Simulation summary

4H-ZnSe was studied in DFT-PBE (remark: doubtful), where its mean electronic relative permittivity equals 7.292 and its long-wavelength refractive index (mean over directions) equals 2.700. Experiment gives ZnSe (F-43m) an electronic permittivity of 5.7. Experiment gives ZnSe (cubic, F-43m) a refractive index of 2.6 (single crystal, at 633 nm).
Within DFT-PBE, Pb2HfSnO6 [Pmm2] (on the lattice of Pb2TiSnO6) is found to have a mean electron mass of 0.31 electron masses.